formula & space group & system & method & remark & relative energy vs. the P$\bar{1}$ ordering with 67% heteroatomic pairs [meV per atom] \\
\hline
TiVMn2S8 & P1 & - & MACE-MPA-0 (machine-learned potential) & doubtful: it includes the strain energy of another functional's geometry & -10.72 \\
AgCu2O4 & Imma & - & r2SCAN & doubtful: it includes the strain energy of another functional's geometry & 57.92 \\
Ti$_3$Au$_3$Zn$_3$Al$_2$Ga & P$\bar{1}$ & ordered, space group P$\bar{1}$, 56% unlike pairs & PET-OMAD-S (machine-learned potential) & - & -1.277 \\